Crystal, Symmetry, Method, VB1–VB2 splitting [eV]
CdSeCl, P2/m, r²SCAN+rVV10, 0.15
trigonal In3SeF7, P3m1, r²SCAN+rVV10, 0.00
hexagonal K3Li2Ba3Al4O20B6F, P-62c, r2SCAN, 0.00
hexagonal Mo2WS6, P-6m2, r²SCAN+rVV10, 0.25
anatase-type SnO2, I41/amd, r2SCAN, 0.00
cubic ordered Hg0.25Cd0.75F2, Pm-3m, r2SCAN, 0.05
CuGa5Te8, P-42m, r²SCAN+rVV10, 0.00
triclinic C6H9CdCl2N3S, P-1, r²SCAN+rVV10, 0.01
orthorhombic InNaRb2Sb2, Ibam, r²SCAN+rVV10, 0.08
rhombohedral TaLi6NaO6, R-3m, r2SCAN, 0.14
monoclinic ThPbLi2Te4, P2/m, r²SCAN+rVV10, 0.32
K3LuCl6, R-3, r²SCAN+rVV10, 0.01
monoclinic K3TbP2O8, P21/m, r2SCAN, 0.00
rhombohedral ordered Cs0.5Li0.5HgBr3, R-3, r²SCAN+rVV10, 0.00
tetragonal In5CuS8, P-42m, r2SCAN, 0.00
Li2CuSbS4, I-42m, r2SCAN, 0.00